Computed values

Formula	Symmetry	System	Theory	Remark	Lanthanum-139 principal hyperfine constant closest to zero [MHz]	Principal ¹³⁹La hyperfine coupling of second-largest magnitude [MHz]	Eigenvalue of the ¹³⁹La hyperfine interaction tensor with the largest absolute value [MHz]
hexagonal lanthanum oxide	#164	Sr$_{\mathrm{La}}$–Al$_{\mathrm{La}}$ center, charge 0, spin 1/2, about C1 symmetry, nucleus: La with 7 O at 2.35 to 2.76 Å, 2.75 Å from the atom with the most spin	HSE06 hybrid DFT	a lower, rearranged state exists; the isotropic part lacks core polarization	-17.8	-18.9	-19.3